When monoclinic Cs2Mg3H8 (space group C2/m) is calculated with r2SCAN, the E_form is -0.29 eV per atom.

We ran r2SCAN+rVV10 on tetragonal CaLa2SnN (space group P4/mmm) and found that its E_form is -1.18 eV per atom.

We ran r2SCAN+rVV10 on rhombohedral CaBi2Te4 (space group R-3m) and found that its E_form is -0.72 eV per atom.

We ran r2SCAN on tetragonal Sr2RuInN (space group P4/mmm) and found that its E_form is -0.47 eV per atom.

When orthorhombic Mo12PtSi3 (space group Pmmm) is calculated with r2SCAN, the E_form is -0.28 eV per atom.

We ran r2SCAN on trigonal Sr3ZnGe2O8 (space group P-3m1) and found that its E_form is -2.46 eV per atom.

When monoclinic MnNb4C2S4 (space group P2/m) is calculated with r2SCAN, the E_form is -1.05 eV per atom.

We ran r2SCAN on hexagonal plutonium trihydride (space group P6_3/mmc) and found that its E_form is -0.59 eV per atom. In the lab, PuH3 (phase not stated) shows a formation enthalpy of -33 kcal/mol (298 K).